DFT results

[r2SCAN+rVV10] (112) tetragonal Co1 Zn3 surface in I4/mmm: work function = 4.32 eV
[r2SCAN+rVV10] Li2Mg2Hg3Al2S9 in Cm: bulk modulus = 54 GPa
[r2SCAN] rhombohedral B6 O12 Te1 in R3̄: bulk modulus = 25 GPa
[r2SCAN] orthorhombic B4 Pt2 Ta3 in Immm: volume = 11.4 Å³ per atom
[HSE06] CdZnS2 in P-4m2: net moment = 0.00 μB per atom
[r2SCAN] BeAl2O4 in Pmma: energy of formation = -3.15 eV per atom [experiment: BeAl2O4 (chrysoberyl, Pnma): formation enthalpy = -2298.5 kJ/mol, or -3.4032 eV/atom (298 K)]
[r2SCAN] orthorhombic Mo1 Sc2 Si2 in Immm: mean energy of a set of vacancies = 1.96 eV
[r2SCAN+rVV10] Tl2Al2W3MoO16 in P3m1: net moment = 0.00 μB per atom